DFT results

## Mn-Ni compound MnNi3, (111) thin film, about 8 Å thick, with palladium in place of the outermost nickel
DFT-PBEsol results
workfunction: 5.20 eV

## lithium titanium oxide LiTiO2, (001) thin film, about 8 Å thick, with indium in place of the outermost titanium
DFT-r2SCAN results
workfunction: 3.76 eV